According to HSE06 hybrid DFT, the As(Te) defect (next to 1 Hg and 3 Mg) in Hg3 Mg1 Se1 Te3 (R3m) (1 in 12) (remark: doubtful: it includes the strain energy of another functional's geometry) has a substitution energy E_sub of 1.8 eV. At the optPBE-vdW level, the Sc(Cd) defect in rock-salt CdS (Fm-3m) (1 in 16) (remark: doubtful) shows a substitution energy E_sub of -3.2 eV. According to HSE06 hybrid DFT, the Nb(Ti) defect (site 1 of 2) in Rh1 Ti3 (Cmcm) (1 in 24) (remark: doubtful: it includes the strain energy of another functional's geometry) has a substitution energy E_sub of 0.2 eV. According to r2SCAN meta-GGA, the Ge(Si) defect in Co3 Sc2 Si1 (P6₃/mmc) (1 in 6) has a substitution energy E_sub of 0.6 eV. At the r2SCAN meta-GGA level, the Ni(As) defect in As1 Ba1 Sb1 (P3m1) (1 in 9) shows a substitution energy E_sub of 0.5 eV. According to PET-OMat-S (machine-learned potential), the Se(Te) defect (site 3 of 3) in Hf1 S2 Sn1 Te2 (Cm) (1 in 12) has a substitution energy E_sub of -0.6 eV. According to DFT (PBEsol), Se substituting for O (4-fold site) in perovskite YGaO3 (Pnma) (1 in 24) (remark: doubtful: the cell isn't fully relaxed) has a substitution energy E_sub of 5.8 eV. According to r²SCAN+D3(BJ), the Cd(In) defect (next to 1 In and 11 Pd) in In3 Pd13 (Amm2) (1 in 6) (remark: doubtful: it includes the strain energy of another functional's geometry) has a substitution energy E_sub of 0.8 eV.